Calculated properties

Within rev-vdW-DF2, F in place of one Si atom 5.1 Å below the Si-terminated C49-TiSi2(021) surface (axes a < c < b) (remark: this method missed its lab check on pure metals; the real surface would probably be partly covered by its own adatoms) is found to have a reaction energy for substituting F for Si, consuming HF(g) and yielding ½ H2(g) and Si(s) of 2.08 eV.

Al/Co-terminated CoAl(110) with one outermost Al atom replaced by O (structural relaxation displaces oxygen from the site) was studied in RPBE on rescaled rev-vdW-DF2 geometries (remark: the same calculation in rev-vdW-DF2 missed its lab check on pure metals; metastable, as the impurity lies lower away from the site), where its E_sub (O from H2O(g) − H2(g), Al to Al(s)) equals 2.70 eV and its segregation energy relative to the equivalent site 4.1 Å below the surface (negative if this site is favored) equals -2.04 eV.

Within RPBE on rescaled rev-vdW-DF2 geometries, Ag in place of one W atom 3.1 Å below the Si-terminated tetragonal WSi2(112) surface (remark: the same calculation in rev-vdW-DF2 missed its lab check on pure metals) is found to have an energy to replace one tungsten atom with silver using the elemental solids as reservoirs of 2.71 eV and a segregation energy relative to the equivalent site 5.1 Å below the surface (negative if this site is favored) of -0.53 eV.

O in place of one Mo atom 1.2 Å below the Si-terminated hexagonal MoSi2(10-11) surface (O relaxes off the site) was studied in RPBE on rescaled rev-vdW-DF2 geometries (remark: the same calculation in rev-vdW-DF2 missed its lab check on pure metals), where its E_sub (O from H2O(g) − H2(g), Mo to Mo(s)) equals 1.18 eV and its segregation energy relative to the equivalent site 4.6 Å below the surface (negative if this site is favored) equals -2.40 eV.